{"formula": "NiAl", "sg": "Pm3̄m", "case": "kink in a step parallel to the [11̄1] direction on the (110) facet, unreconstructed stepped (10 7 2̄) surface, kink–kink distance 11.6 Å, terrace width 8.5 Å, kink enriched in aluminum by 0.5 atoms with respect to bulk and terrace stoichiometry, the Al atom having 9 neighbours inside 2.98 Å", "xc": "DFT-PBEsol", "outward displacement from the bulk site (normal to the vicinal surface) [Å]": 0.00, "mean change in its bond lengths from the bulk [%]": 0.2}
{"formula": "Rh₂Si", "sg": "Pnma", "case": "(1 0 0) face, Co2Si-type structure, axes b < a < c, 16.4 Å slab, relaxed in the 1×1 cell, cut between atomic planes 0.72 Å apart, with Rh outermost on both sides, on one of the slab's two faces, for the Rh atom 0.13 Å below the outermost atom", "xc": "DFT-r2SCAN", "outward displacement from the bulk site [Å]": -0.12, "lateral displacement from the bulk site [Å]": 0.13, "Bader charge [e]": -0.45, "shortest Rh-Si distance [Å]": 2.389}
{"formula": "TaN", "sg": "P-62m", "case": "(0001) surface, ε-phase structure, 17.5 Å slab, relaxed in the 1×1 cell, a cut that shares one atomic plane's atoms between the two sides, with N outermost on one side and Ta and N on the other, on the side cut with Ta and N outermost, for the Ta atom 0.05 Å below the outermost atom", "xc": "DFT-r2SCAN", "remark": "r2SCAN probably overstates the clean faces' magnetism", "outward displacement from the bulk site [Å]": -0.20, "lateral displacement from the bulk site [Å]": 0.08, "Bader charge [e]": 1.17, "shortest Ta-N distance [Å]": 1.942, "atomic magnetic moment [μB]": 0.01}
{"formula": "WSi₂", "sg": "I4/mmm", "case": "(1 1 1) face, C11b, 16.3 Å slab model, p(1×1), relaxed, layer spacing d = 0.37 Å at the cleavage plane, both terminations Si, W lying 1.80 Å under the highest surface atom", "xc": "DFT-r2SCAN", "outward displacement from the bulk site [Å]": -0.15, "lateral displacement from the bulk site [Å]": 0.05, "Bader charge [e]": 0.08, "shortest W-Si distance [Å]": 2.482}
{"formula": "Co", "sg": "P63/mmc", "case": "step along [-12-10] on the (10-10) surface, unreconstructed, terrace ending in a close pair of planes, one layer high, from the vicinal (40-41) surface with terraces 15.8 Å wide, second lowest-energy edge termination in PBEsol, whose least coordinated atom is Co with 6 neighbours, for the Co atom with 11 neighbours within 2.92 Å", "xc": "DFT-PBEsol", "outward displacement from the bulk site (normal to the vicinal surface) [Å]": -0.03, "mean change in its bond lengths from the bulk [%]": -1.0, "centre of its occupied d states (relative to the Fermi level) [eV]": -2.28, "atomic magnetic moment [μB]": 1.59}
{"formula": "Ni", "sg": "Fm-3m", "case": "kink in the A step (close-packed, with a square microfacet) on the (111) surface, unreconstructed, from the vicinal (659) surface with kinks 8.6 Å apart and terraces 8.1 Å wide, mean over the Ni atoms with 9 neighbours within 2.94 Å", "xc": "DFT-PBEsol", "outward displacement from the bulk site (normal to the vicinal surface) [Å]": -0.03, "mean change in its bond lengths from the bulk [%]": -0.7, "centre of its occupied d states (relative to the Fermi level) [eV]": -1.84, "atomic magnetic moment [μB]": 0.69}
{"formula": "BaZrO3", "sg": "Pm-3m", "case": "(100) surface, cubic perovskite structure, 16.8 Å slab, relaxed in the 1×1 cell, cut between atomic planes 2.10 Å apart, with Zr and O outermost on one side and Ba and O on the other, on the side cut with Ba and O outermost, for the O atom 2.07 Å below the outermost atom", "xc": "DFT-r2SCAN", "remark": "may depend on the slab's thickness", "outward displacement from the bulk site [Å]": 0.02, "lateral displacement from the bulk site [Å]": 0.00, "Bader charge [e]": -1.41, "shortest O-Zr distance [Å]": 2.103}
{"formula": "ZrS₂", "sg": "P3̄m1", "case": "(101̄0) face, 1T polytype, sulfur-terminated on both sides, 15.9 Å slab relaxed in a 1×1 cell, cut across a 1.06 Å interplanar gap, Zr atom 1.30 Å below the outermost atom", "xc": "r²SCAN+rVV10", "outward displacement from the bulk site [Å]": -0.07, "lateral displacement from the bulk site [Å]": 0.34, "Bader charge [e]": 2.13, "shortest Zr-S distance [Å]": 2.448}